Computed values

PtAgCu2 (P2/m, No. 10) by EAM (force field) (remark: without LO-TO splitting) → ω_max(Γ) 249 cm^-1
Pb4SbBr5 (C2/m, No. 12) by SevenNet-l3i5 (machine-learned potential) (remark: without LO-TO splitting) → ω_max(Γ) 112 cm^-1
K2TeCl4I2 (I4/m, No. 87) by r2SCAN (remark: without LO-TO splitting) → ω_max(Γ) 265 cm^-1
SnGeS4 (P-42c, No. 112) by PBEsol (remark: without LO-TO splitting) → ω_max(Γ) 407 cm^-1
Fe7Co5PtNi (P4mm) by PET-OMat-S (machine-learned potential) (remark: without LO-TO splitting) → ω_max(Γ) 267 cm^-1
Cu2Bi2ZrO4SeS (Cmcm, No. 63) by MACE-MPA-0 (machine-learned potential) (remark: without LO-TO splitting) → ω_max(Γ) 587 cm^-1
BaSrRhSi (R3m, No. 160) by PET-OMat-S (machine-learned potential) (remark: without LO-TO splitting) → ω_max(Γ) 304 cm^-1
MgHg2ZnTe4 (Pmm2, No. 25) by PET-OMAD-S (machine-learned potential) (remark: without LO-TO splitting) → ω_max(Γ) 244 cm^-1